Simulation summary

We ran r2SCAN+U on monoclinic La₂CoPdO₆ [P2₁/c] and found that its mean Bader charge (La) is 2.17 e, its mean Bader charge (Co) is 1.44 e, its mean Bader charge (Pd) is 1.40 e and its mean Bader charge (O) is -1.20 e.